Computed values

With rMS-RPBEl, we obtain for K2NaLiCu4Se4 (#12) (remark: doubtful: it includes the strain energy of another functional's geometry) a ΔE_mix vs. P-3m1 KNaCu2Se2 and P-3m1 KLiCu2Se2 of 13.39 meV/atom.